First-principles data

1. initially bare amorphous HfO2 surface with O replaced by 2 F (2.5 per nm²), recoil ejection of HfF from the surface, kick away from the surface along its normal, on HfF as a whole incl. bridging ligands, 3 Hf-O, 3 Hf-F and 1 F-Hf anchoring bonds, Hf 2.83 Å below the topmost atom, 1.19 nm² cell, 0 K: r²SCAN molecular dynamics (remark: not checked against measurements; a learned potential made the glass) outward kinetic energy left to the HfF4 once it has escaped (estimated after a recoil of 29.93 eV) 13.89 eV